Calculations on ScNbNi2Sn2 (R3m, #160) with r²SCAN yield a powder SHG coefficient of 122 pm/V, a maximum SHG coefficient d for parallel pump and harmonic polarizations of 290 pm/V and a Miller's delta of 0.015 pm/V.

Calculations on holes in AgGeSiP3 (Cm) with HSE06 + SOC yield a thermoelectric power at 300 K and a carrier density of 1e+18 cm⁻³ of 473 uV/K, a thermoelectric power at 300 K and a carrier density of 1e+19 cm⁻³ of 281 uV/K, a thermoelectric power at 300 K and a carrier density of 1e+20 cm⁻³ of 112 uV/K and a thermoelectric power at 300 K and a carrier density of 1e+21 cm⁻³ of 23 uV/K.

With r2SCAN+rVV10, we obtain for BaSrMgP2 (Cmc21, #36) (300 K) a lattice thermal conductivity along the a axis of 4.3 W/mK, a lattice thermal conductivity along [010] of 2.4 W/mK and a LTC along the c-axis of 3.1 W/mK.

With r²SCAN, we obtain for Ba3GdRu2O9 (P63/mmc) a Ba root mean square displacement (1D RMSD) at 0 K of 0.039 angstrom, a Gd root mean square displacement (1D RMSD) at 0 K of 0.029 angstrom, a Ru root mean square displacement (1D RMSD) at 0 K of 0.030 angstrom and an O root mean square displacement (1D RMSD) at 0 K of 0.063 angstrom.

Calculations on SrGeWO6 (P312, #149) (600 K) with r²SCAN yield a frequency ω at which the normalized cumulative κL of 100 nm grains reaches 50% of 60 cm-1 and a frequency ω at which the normalized cumulative κL of 100 nm grains reaches 90% of 168 cm-1.

Calculations on orthorhombic strontium stannate (Pnma, #62) (600 K) with r²SCAN yield a heat-carrier mean free path (median) of 11 nm, a median group velocity vg of the heat carriers of 3.2 km/s and a median lifetime of the phonons responsible for heat conduction of 3.7 ps.

Calculations on Ba2Mg2Sb3 (C2/m) with r2SCAN + SOC (remark: The undoped crystal's own electrons and holes change the coefficient by 10 μV/K or more up to 10¹⁸ per cm³ at 600 K and up to 10¹⁹ at 900 K, and the second set's often at heavier doping and lower temperature too. Those values hang on the gap, and on giving electrons and holes the same relaxation time. r2SCAN usually makes a gap too narrow. HSE06 gives these bands a gap of 0.68 eV) yield an undoped conductivity-to-relaxation-time ratio in the third most conductive principal direction at 300 K of 6.6e-05 ×10¹⁸ per Ω m s, an undoped conductivity-to-relaxation-time ratio in the third most conductive principal direction at 600 K of 0.013 ×10¹⁸ per Ω m s and an undoped conductivity-to-relaxation-time ratio in the third most conductive principal direction at 900 K of 0.079 ×10¹⁸ per Ω m s.

With r²SCAN, we obtain for La2ZnPtO6 (P21/c, #14) a mean static relative permittivity εs of 20.3, an average polar optical phonon (POP) energy of 51 meV and a mean energy of the phonon modes ⟨Eph⟩ of 38 meV.

With r2SCAN + SOC, we obtain for holes in Sr(OH)2·H2O (Pmc21, #26) a thermoelectric power at 600 K and a carrier density of 1e+18 cm⁻³ of 777 uV/K, a thermoelectric power at 600 K and a carrier density of 1e+19 cm⁻³ of 579 uV/K, a thermoelectric power at 600 K and a carrier density of 1e+20 cm⁻³ of 382 uV/K and a thermoelectric power at 600 K and a carrier density of 1e+21 cm⁻³ of 193 uV/K.

Calculations on AgMgRuF6 (P-31c, #163) with r²SCAN yield a square root of the c-axis mean-square displacement (MSD) of Ag at 298 K of 0.109 angstrom, a root-mean-square displacement of silver perpendicular to the c axis at 298 K of 0.131 angstrom, a square root of the c-axis mean-square displacement (MSD) of Mg at 298 K of 0.137 angstrom, a root-mean-square displacement of magnesium perpendicular to the c axis at 298 K of 0.102 angstrom, a square root of the c-axis mean-square displacement (MSD) of Ru at 298 K of 0.121 angstrom and a root-mean-square displacement of ruthenium perpendicular to the c axis at 298 K of 0.095 angstrom.

With r²SCAN, we obtain for LaYO2(O2) (Cm, #8) (600 K) a lattice thermal conductivity of 4.1 W/mK, an isotope-pure lattice thermal conductivity (LTC) of 4.1 W/mK, a lattice contribution to the thermal conductivity with 100 nm grains of 3.2 W/mK, a phonon thermal diffusivity Dph of 1.5 mm²/s, an isochoric heat capacity Cv of 2.76 MJ/(m³ K) and a heat-capacity-weighted anharmonic linewidth-to-frequency ratio in percent of 5.3.

With r2SCAN + SOC, we obtain for n-type carriers in SrCa2N2 (P-3m1, #164) a (PF/τ)_max (300 K) of 21 ×10¹⁰ W/(m K² s), a (PF/τ)_max (600 K) of 52 ×10¹⁰ W/(m K² s) and a (PF/τ)_max (900 K) of 76 ×10¹⁰ W/(m K² s).

Calculations on NiMnCr2O6 (R3, #146) with r2SCAN+U yield a Ni root mean square displacement (1D RMSD) at 298 K of 0.060 angstrom, a Mn root mean square displacement (1D RMSD) at 298 K of 0.050 angstrom, a Cr root mean square displacement (1D RMSD) at 298 K of 0.052 angstrom and an O root mean square displacement (1D RMSD) at 298 K of 0.063 angstrom.

With r2SCAN+rVV10, we obtain for SrLaAgS3 (Cmcm) (remark: has imaginary modes; without LO-TO splitting) a top zone-centre optical mode of 280 cm-1.

Calculations on MgCdTeSe (Cc) with r2SCAN+rVV10 yield an rms displacement of Mg along the a axis at 298 K of 0.135 angstrom, a Mg rms displacement from equilibrium along b, ⟨u_b²⟩^(1/2), at 298 K of 0.139 angstrom, a square root of the c-axis mean-square displacement (MSD) of Mg at 298 K of 0.132 angstrom, an rms displacement of Cd along the a axis at 298 K of 0.145 angstrom, a Cd rms displacement from equilibrium along b, ⟨u_b²⟩^(1/2), at 298 K of 0.149 angstrom and a square root of the c-axis mean-square displacement (MSD) of Cd at 298 K of 0.146 angstrom.

Calculations on perovskite samarium manganite (600 K) with r2SCAN+U yield a phonon frequency at which cumulative κ_lat reaches 50% of the total of 70 cm-1 and a phonon frequency at which cumulative κ_lat reaches 90% of the total of 379 cm-1.